Simulation summary

| Formula | Symmetry | Method | Result |
|---|---|---|---|
| Ba2In3GaAl4 | P-4m2 | r2SCAN | interband ε2 (3 eV) 16; interband ε2 (5 eV) 4.3 |
| Ba5Pb3 | I4/mcm, no. 140 | r2SCAN | states at Fermi level with spin-orbit coupling 0.33 per eV per atom |
| Mg2AgZn | Pmmm, no. 47 | r2SCAN | states at the Fermi level 0.27 per eV per atom |
| LaAu2Sn2 | P4/nmm, no. 129 | r2SCAN | states at the Fermi level 0.40 per eV per atom |
| ScMgPd4Sn2 | R-3m | r2SCAN | interband ε2 (0.5 eV) 42; interband ε2 (0.75 eV) 21; interband ε2 (1 eV) 14; interband ε2 (1.25 eV) 11; interband ε2 (1.5 eV) 9.4; interband ε2 (2 eV) 12 |
| K2LaBiO4 | P2/m, no. 10 | r2SCAN | electron density of states mass 1.1 m_e; effective density of conduction states at 300 K 2.7e+19 per cm³; distance to the next conduction band 1.41 eV; hole mass 1.3 m_e; hole density of states mass 1.7 m_e; effective density of valence states at 300 K 5.5e+19 per cm³ |
| Sn2Te5 | C2/m, no. 12 | r2SCAN+rVV10 | bulk modulus 20 GPa |
| ordered CaAs0.5P0.5 | P-6m2, no. 187 | r2SCAN+rVV10 | elastic constant (C11) 107 GPa; elastic constant (C12) 42.6 GPa; elastic constant (C13) 22.0 GPa; elastic constant (C33) 90.5 GPa; elastic constant (C44) 37.3 GPa |
| AgHf2TeO8 | Cmmm, no. 65 | r2SCAN | energy of formation -2.23 eV/atom |
| Zr2Ta | C2/m, no. 12 | r2SCAN | unscreened plasma energy of free electrons 3.67 eV; least unscreened plasma energy over polarisations 2.89 eV; lowest plasmon 17.96 eV; plasmonic quality −ε1/ε2 at 633 nm 0.23; sunlight absorbed by an opaque piece 36 %; daylight through a 10 nm film 23 % |
| W4Rh5Zn | P4/mmm | r2SCAN | absorption of a small sphere in water (400 to 700 nm) 9.3 μm²/μm³; absorption of a small sphere in water (700 to 1350 nm) 4.0 μm²/μm³ |
| LaMgAl | P6_3mc, no. 186 | r2SCAN | states at the Fermi level 0.19 per eV per atom |
| PbB12H12 | P31c, no. 159 | r2SCAN shifted to the HSE06 gap | refractive index at 589 nm (across c) 1.98; refractive index at 589 nm (along c) 2.00 |
| ScIn2 | Cmmm | r2SCAN | elastic constant (C11) 121 GPa; elastic constant (C12) 41.7 GPa; elastic constant (C13) 44.5 GPa; elastic constant (C22) 115 GPa; elastic constant (C23) 46.8 GPa; elastic constant (C33) 115 GPa |
| Ca2NiRh | R3m, no. 160 | r2SCAN+rVV10 | mean Bader basin volume (Ca) 24.7 Å³; mean Bader basin volume (Ni) 22.6 Å³; mean Bader basin volume (Rh) 33.5 Å³ |
| BaGe7P12 | R-3 | r2SCAN | electrons per atom (filled shells, P 3p) 3.6; band centre from the valence band top (filled shells, P 3p) -3.47 eV |